| compound | symmetry | system | functional | result |
|---|---|---|---|---|
| PtLu₆Cl₁₀ | P-1, triclinic | - | r2SCAN+rVV10 | calculated EP at the smallest direct gap 0.43 eV |
| K₂TeI₂Cl₄ | Pnnm, orthorhombic | - | r2SCAN+rVV10 | calculated EP at the smallest direct gap 5.15 eV |
| Hf₂RbAsS₃ | Cm, monoclinic | gap: HSE06, wavelength: 589, thickness: 500 | r2SCAN+rVV10 | calculated EP at the smallest direct gap 0.28 eV |
| RbP4N7 | Pnma | - | DFT (r2SCAN) | calculated EP at the smallest direct gap 0.01 eV |
| Pt₃Ta₂Se₈ | Pbam, orthorhombic | - | DFT (r2SCAN) | calculated EP at the smallest direct gap 0.00 eV |
| zirconium nitride iodide (ZrNI) | R-3m, rhombohedral | - | r2SCAN+D4 | calculated EP at the smallest direct gap 0.00 eV; calculated absorption onset relative to the band gap 1.33 eV |